First-principles data

With vdW-DF-C09, we obtain for the (100) HgTl<sub>4</sub>S<sub>2</sub> surface (P-1) (15.5 Å thick) a calculated band gap of 1.1 eV.

Calculations on Mn<sub>3</sub>Fe<sub>3</sub>Sn<sub>2</sub> (Pm) with OFR2 yield a calculated band gap of 0.0 eV.

With DFT-HSE06, we obtain for the (100) surface of Li2AcBS4 (I-42m) (12.6 Å film) a calculated band gap of 2.9 eV.

Calculations on alpha-V2O5 (Pmmn) with HSE06+D3 yield a calculated band gap of 3.6 eV. Experimentally, it has a band gap of 2.3 eV.

With DFT-PBEsol, we obtain for the (10-10) CaSb surface (P6<sub>3</sub>/mmc) (12.3 Å thick) a calculated band gap of 0.0 eV.

With vdW-DF3-opt1, we obtain for Rh<sub>2</sub>Sn<sub>3</sub> (P6<sub>3</sub>/mmc) a calculated band gap of 0.0 eV.

With DFT-HSE06, we obtain for Sc<sub>2</sub>CdS<sub>4</sub> (Fd-3m) a calculated band gap of 1.9 eV. Experimentally, it has a band gap of 2.3 eV (spinel).

Calculations on a nanosheet of ordered In<sub>2</sub>SSe<sub>1.5</sub>Te<sub>0.5</sub> (Pm) (1-layer) with SG4 yield a calculated band gap of 0.3 eV.

Calculations on Sr<sub>6</sub>GeN<sub>2</sub> (C2/m) with HSEsol yield a calculated band gap of 0.0 eV.

Calculations on Ba<sub>2</sub>OsH<sub>6</sub> (Fm-3m) with OFR2 yield a calculated band gap of 2.1 eV.

Calculations on Pb6S5Se (C2/m) with DFT-HSE06 yield a calculated band gap of 0.9 eV.

With DFT-HSE06, we obtain for the (110) Mg<sub>5</sub>ZnO<sub>6</sub> surface (P-4m2) (4.0 Å thick) a calculated band gap of 2.6 eV.